Computed values

Crystal	Symmetry	System	Method	Atomic volume [A^3/atom]
CdHgS2	I-42d	+1.5% biaxial strain in the (100) plane	DFT (r2SCAN)	25.9
FeNiPt	I4mm	-	DFT (PBEsol)	12.4
AgTi4	I4/mmm	-	DFT (PBEsol)	16.6
Pt4Ti3	I4/mmm	-	DFT (r2SCAN)	15.9